RPBE on rescaled r2SCAN geometries run on MoSi2 (I4/mmm), cleavage through a sheet of S on Si sites in the (001) plane, C11b structure, 2.44 S per nm² or 1 per 4 primitive cells of the plane, neutral cell, cut between atomic planes 1.33 Å apart, with Si outermost on both sides (remark: not checked against measurements) finished: change in the rigid work of separation per S atom (from the pure crystal's) = -2.31 eV, peak traction (in rigid separation, estimated at r2SCAN's peak opening) = 27.4 GPa, relative change in the peak traction (from the pure crystal's, estimated at r2SCAN's peak opening) = -15.0 %